DFT-LDA predicts that B5As2Sb3 in Imm2 has an average volume per atom of 15.7 Å³ per atom.

r2SCAN meta-GGA predicts that NaTlSe3 in Cm (remark: doubtful: it relaxed to a cell whose proportions differ from the given one's by over 8%) has an ε(0) of 19.6.

r2SCAN meta-GGA predicts that Pt3Ni4Co2 in C2/m has a N(E) within ~0.4 eV of E_F of 0.883 states/eV per atom, a spin polarization around the Fermi energy of -64.90 %, a highest spin moment of any atom of 2.146 μB and an energy relative to the composition-weighted average of Ni2Pt and Co2Pt in their P-3m1 forms of -17.61 meV atom⁻¹.

PET-OMat-S (machine-learned potential) predicts that Zn2HgMgSe4 in R3m has a polycrystalline shear modulus in the Voigt-Reuss-Hill approximation of 19.59 GPa, a VRH-averaged elastic modulus E of 51.74 GPa, an elastic constant C11 of 75.18 GPa, an elastic constant C12 of 36.29 GPa, an elastic constant C13 of 30.43 GPa and an elastic constant C33 of 88.12 GPa.

r2SCAN+rVV10 gives CuSrBa in I4mm a heat of formation of 0.06 eV/atom.

AM05 predicts that RbKS in P6_3/mmc has a calculated bandgap energy of 1.89 eV.

DFT-LDA predicts that Al2Ga2PSb2As in C2 (remark: without LO-TO splitting) has a maximum zone-center phonon frequency (no LO-TO splitting) of 408 cm^-1.

r2SCAN meta-GGA gives RhIrNb6 in Pm-3 an aggregate compressional wave velocity V_P of 5.906 km/s, an isotropic aggregate V_S of 3.147 km/s and an elastic Debye temperature θ_D of 406.8 K.

AK13 predicts that In4S4TeSe in Imm2 has an average high-frequency dielectric constant of 4.278 and a polarization-averaged long-wavelength refractive index of 2.068.

SevenNet-0 (machine-learned potential) predicts that Ir7Ag in P4/mmm has an average volume per atom of 15.1 Å³ per atom.

r2SCAN meta-GGA predicts that GaAlSe5 in I-4 (at a pressure of 1 GPa) (remark: without LO-TO splitting) has a maximum zone-center phonon frequency (no LO-TO splitting) of 387 cm^-1.

r2SCAN+D3(BJ) predicts that SnAl2Se in I-42d has an average high-frequency dielectric constant of 11.06 and a polarization-averaged long-wavelength refractive index of 3.326.

r2SCAN+D3(BJ) gives As5P3 in P1 a highest Gamma-point phonon wavenumber of the calculated cell of 372.4 cm^-1 and an enthalpy of mixing ΔH_mix with respect to pure Cmce phosphorus and Cmce arsenic of 36.21 meV atom⁻¹.

TM gives Mo2ZrSiC4 in P3m1 a N(E) within ~0.2 eV of E_F of 0.325 states/eV per atom.

r2SCAN+D3(BJ) gives Al2Ge in P6_3/mmc an average volume per atom of 21.9 Å³ per atom.

r2SCAN meta-GGA gives NbTiZr2N4 in I4/mmm a heat of formation of -1.74 eV/atom.